{"compound": "amorphous SiO2 with 4.1 OH per nm²", "system": "band of the rock of CH3 bonded to O (4 modes per cell) at the reacting site after the step O-H* + Si(nPr)(OMe)3 → O-Si(nPr)(OMe)2* + MeOH, 1.5 nm² cell", "method": "r2SCAN+rVV10", "remark": "such values missed their lab check in r2SCAN+rVV10; one small patch, and a learned potential made the glass; the product may have lower forms", "minimum harmonic wavenumber among the band's modes [cm^-1]": 1175, "harmonic wavenumber of the highest mode in the band [cm^-1]": 1212}
{"compound": "hydrogen-terminated silicon (100)-(2×1) with one hydrogen atom at each end of every dimer", "system": "band of the bend of CH bonded to two C and Hf (mixed with the rock of CH3 bonded to N; the 3rd highest in wavenumber of 6 such; 2 modes per cell) at the reacting site after the step Si-H* + HfCp(NMe2)3 → Si-Hf(C5H5)(NMe2)2* + HNMe2, in-plane cell area of 1.2 nm²", "method": "r2SCAN+rVV10", "remark": "the product may have lower forms", "minimum harmonic wavenumber among the band's modes [cm^-1]": 1075, "harmonic wavenumber of the highest mode in the band [cm^-1]": 1083}
{"compound": "β-Si₃N₄(0001) surface terminated with 6.0 NH₂ and 6.0 NH per nm²", "system": "band of the antisymmetric C-H stretch of CH3 bonded to Si (4 modes per cell) at the reacting site after the step N-H* + SiMe2(NMe2)2 → N-SiMe2(NMe2)* + HNMe2, in-plane cell area of 1.5 nm²", "method": "r2SCAN+rVV10", "remark": "such values missed their lab check in r2SCAN+rVV10; the product may have lower forms", "minimum harmonic wavenumber among the band's modes [cm^-1]": 3075, "harmonic wavenumber of the highest mode in the band [cm^-1]": 3091}